Simulation summary

We ran transition-state theory on r²SCAN+rVV10 (no better than guessing on published processes) on the initial uptake of bis(ethylcyclopentadienyl)ruthenium after the inhibitor thiophene (100 Pa; a full layer wherever it stays) on bare Ru(0001) surface versus a methylated amorphous SiO2 surface used to model SiOCH, with 2.8 Si-CH3 and 1.4 OH per nm² (precursor at 10 Pa) (remark: this method missed its lab check on sticking probabilities; first steps on ideal surfaces, not a film's selectivity; one patch of a glass that a learned potential made; the slab may have a lower form; this approach missed its lab check on selectivity; uptake on Ru(0001) is rough; uptake on SiOCH may be too high) and found that its log10(R_Ru(0001)/R_SiOCH) for uptake at 250 °C is 15.6 and its log10(R_Ru(0001)/R_SiOCH) for uptake at 350 °C is 12.2.